First-principles data

Q: What does r2SCAN ΔSCF give for an O atom (of a hydroxyl; neighbours In at 2.15 Å (which has 6 O), In at 2.17 Å (5 O), In at 2.40 Å (6 O); H at 0.994 Å; 0.99 Å from the defect) at interstitial H (charge +1; as a hydroxyl; nearest metals In at 2.6 Å, Ga at 2.6 Å, In at 2.7 Å, In at 3.1 Å and In at 3.2 Å) in amorphous 2:1:3 indium-gallium-zinc oxide (remark: a learned potential made the glass; includes a lasting rearrangement of the glass; without the cell's charged background, about 0.2 eV higher per unit of positive charge)?
A: The O 1s chemical shift in binding energy, referenced to the average of all O sites in the defect-free film is 1.24 eV.

Task: estimate the r2SCAN ΔSCF on HSE06 geometries result for an O atom (bonded to 1 Ga at 1.83 Å, 1 Al at 1.86 Å and 1 In at 2.24 Å; 1.8 Å from the defect's centre; 0.4 Å into the amorphous Al2O3 from the interface) at a Ga dangling bond (backed by two As and one O) (charge +1; 0.8 Å into the In0.5Ga0.5As from the interface) in a stack of Al2O3/In0.5Ga0.5As(001) with the substrate ending in a cation plane (remark: atoms' shifts narrowly missed their lab check; one small model of the interface; the alloy is an ordered stand-in).
Answer: defect-induced shift in the O 1s binding energy of the same atom 0.57 eV

Task: estimate the HSE06 ΔSCF result for an O atom (bonded to 1 Si at 1.60 Å and 1 Ga at 1.84 Å with an angle of 129°; 2.9 Å from the defect's centre; 1.0 Å into the amorphous SiO2 from the interface) at an N vacancy (charge -1; 0.6 Å into the GaN from the interface) in a stack of SiO2 layer on the (1-100) surface of GaN (remark: atoms' shifts narrowly missed their lab check; one small model of the interface).
Answer: defect-induced shift in the O 1s binding energy of the same atom -0.74 eV

Task: estimate the r2SCAN ΔSCF result for the Sc–vacancy complex (Sc_Zr–V_O) in m-zirconium oxide (charge +1, on the O site with 3 Zr at 2.05 to 2.16 Å, atom: O with 2 Zr at 2.01 to 2.12 Å and 1 Sc at 2.14 Å, 2.1 Å from the defect) (remark: such values missed their lab check).
Answer: O 1s core-level shift relative to the same site in the perfect crystal 0.20 eV, ΔEB(O 1s) relative to the perfect-crystal O site average -0.02 eV, initial-state contribution to the O 1s core-level shift relative to the same site in the perfect crystal 0.24 eV and screening contribution to the O 1s binding-energy shift with respect to the corresponding site in the pristine crystal -0.04 eV